At the r²SCAN level, Cu at the Σ9 (114)[1-10] symmetric tilt grain boundary in bcc W (most stable site, one solute atom per 0.85 nm²) shows a shortest Cu-W distance from the solute of 2.55 Å, a Bader charge of the Cu solute of -0.59 e and a Voronoi volume of the Cu solute of 14.7 Å³.